First-principles data

At the PET-MAD-S 1.6 (machine-learned potential) level, ScYO3 [R3c] (-2.25% uniaxial strain along [0001], other dimensions held) shows an energy relative to the unstrained cell of 3.941 meV/atom and a uniaxial stress, positive in tension of -4.450 GPa.
According to RPBE, Cd3MgSe3Te [P3m1] (+1% uniaxial strain along [11-20]) has a calculated band gap of 0.86 eV.